Simulation summary

Rb$_2$K$_2$SI$_2$ (I4/mmm, no. 139) / HSE06 / theoretical least direct gap 2.40 eV / theoretical band gap with spin-orbit coupling 2.37 eV / theoretical least direct gap with spin-orbit coupling 2.37 eV
HgPuI3 (P-1) / HSE06 / theoretical least direct gap 1.67 eV
Dy$_5$Tc$_2$O$_{12}$ (C2/m, no. 12) / HSE06 (remark: 4f levels left out) / theoretical least direct gap 1.31 eV
ordered LiMg$_{0.5}$Hg$_{0.5}$I$_3$ (R3, no. 146) / HSE06 / theoretical least direct gap 2.73 eV / theoretical band gap with spin-orbit coupling 2.43 eV / theoretical least direct gap with spin-orbit coupling 2.43 eV
TlCuPaS$_3$ (Cmcm, no. 63) / HSE06 / theoretical least direct gap 2.26 eV
FrYbMnSe$_3$ (Cmcm, no. 63) / HSE06 / theoretical least direct gap 1.10 eV
AlWO$_4$ (P2$_1$/c, no. 14) / HSE06 / theoretical least direct gap 0.93 eV
TlV$_3$O$_8$ (P2$_1$/m, no. 11) / r2SCAN / theoretical least direct gap 1.98 eV / theoretical band gap with spin-orbit coupling 1.97 eV
NaYP₂O₇ (P2₁) / HSE06 / theoretical least direct gap 7.30 eV / theoretical band gap with spin-orbit coupling 7.28 eV
ZrO(SeO$_4$) (C2/c, no. 15) / HSE06 / theoretical least direct gap 4.52 eV / theoretical band gap with spin-orbit coupling 4.50 eV
Na$_3$Ca$_2$MoO$_6$ (C2/m, no. 12) / HSE06 / theoretical least direct gap 2.09 eV
RbYCuBr$_5$ (C2/c, no. 15) / HSE06 / theoretical least direct gap 3.59 eV / theoretical band gap with spin-orbit coupling 3.57 eV